First-principles data

We ran PW6B95-D3(BJ)//ωB97X-D3(BJ) on the gas-phase ligand exchange MoOF4 + SiCl4 → MoOClF3 + SiCl3F (remark: not checked against measurements) and found that its reaction enthalpy at 298 K is -35.9 kJ/mol. When the gas-phase reaction Hf(OH)Cl₃ + H₂O → Hf(OH)₂Cl₂ + HCl is calculated with r2SCAN-D4//ωB97X-D3(BJ) (remark: the same calculation in ωB97M-V missed its lab check on transition metals' reaction enthalpies), the reaction enthalpy at 298 K is 21.6 kJ/mol.